* HfO₂ (amorphous, bare surface), tricarbonyl(trimethylenemethane)ruthenium adsorbed on a full inhibitor layer of butanethiol (bound by BuSH → C4H9S* + H*; 0.8 per nm²), 1.19 nm² cell: rev-vdW-DF2//r2SCAN+rVV10 (remark: not checked against measurements; one patch of a glass that a learned potential made) molecular E_ads, negative for exothermic adsorption -0.91 eV
* bare (110) face of tungsten, reaction Hf(MeCp)2Me2 → Hf(MeCp)Me2* + MeCp* (Hf(MeCp)2Me2 = dimethylbis(methylcyclopentadienyl)hafnium) at a full inhibitor layer of acetylacetone (enol) (bound by Hacac → C5H7O2* + ½ H2; 2.7 per nm²), 1.48 nm² cell, gas at 10 Pa: transition-state theory on rev-vdW-DF2//r2SCAN+rVV10 (remark: not checked against measurements; from a constrained structure, not a true saddle; the final products' energy is unknown; the inhibitors move aside, over an unknown barrier; with estimated vibrations) base-10 logarithm of the per-site net rate in s⁻¹ at 150 °C, assuming no competing reactions -82.1, base-10 logarithm of the per-site net rate in s⁻¹ at 250 °C, assuming no competing reactions -67.0, base-10 logarithm of the per-site net rate in s⁻¹ at 350 °C, assuming no competing reactions -56.7
* a-SiO₂ (4.1 Si-CH₃/nm²), bis(cyclopentadienyl)ruthenium adsorbed, 1.45 nm² cell, gas at 10 Pa: transition-state theory on rev-vdW-DF2//r2SCAN+rVV10 (remark: not checked against measurements; one patch of a glass that a learned potential made; the slab may have a lower form) log10 of the fractional coverage of physisorbed or chemisorbed intact molecules in equilibrium with the gas at 250 °C, not counting reactions -8.5
* bare TiN(100), reaction [C12H28NSi]* + Ru(EtCp)2 → EtCp* + [C12H28NSi]Ru(EtCp)* (Ru(EtCp)2 = bis(ethylcyclopentadienyl)ruthenium) at a full inhibitor layer of (dimethylamino)dimethyl(octyl)silane (bound by SiMe2(nOct)(NMe2) → SiC12H28N* + ½ H2; 1.1 per nm²), 1.78 nm² cell, gas at 10 Pa: transition-state theory on optB88-vdW//r2SCAN+rVV10 (remark: not checked against measurements; from a constrained structure, not a true saddle; its electronic state is in doubt; with estimated vibrations) lg(k/s⁻¹) for the reaction starting from the adsorbed state, 250 °C -35.8
* bare Ru(0001), reaction Hf(NMe2)4 → Hf(NMe2)3* + NMe2* (Hf(NMe2)4 = tetrakis(dimethylamido)hafnium) at a full inhibitor layer of octylphosphonic acid (bound by OctPO3H2 → PC8H18O3* + ½ H2; 5.7 per nm²), 1.57 nm² cell, gas at 10 Pa: transition-state theory on optB88-vdW//r2SCAN+rVV10 (remark: not checked against measurements; a structure isn't fully relaxed; a surface atom is drawn up, over an unknown barrier; from a constrained structure, not a true saddle; with estimated vibrations) kB T² d ln k/dT for the reaction from the adsorbed state at 250 °C 6.87 eV, lg(k/s⁻¹) for the reaction starting from the adsorbed state, 250 °C -57.6, log10 of the reaction probability at 250 °C -70.0
* bare Cu(111), tetrakis(dimethylamido)hafnium adsorbed on a full inhibitor layer of 1,3-diisopropylimidazol-2-ylidene (bound by IiPr → IiPr*; 1.3 per nm²), less one molecule per cell,, 1.48 nm² cell: transition-state theory on r2SCAN+rVV10 (remark: not checked against measurements; with estimated vibrations) Arrhenius E_des for intact molecular desorption at 250 °C 1.53 eV, log10 of the pre-exponential factor for molecular desorption in s⁻¹ at 250 °C 22.3, log10 of the rate coefficient for molecular desorption in s⁻¹ at 150 °C 4.0, log10 of the rate coefficient for molecular desorption in s⁻¹ at 250 °C 7.5, log10 of the rate coefficient for molecular desorption in s⁻¹ at 350 °C 9.9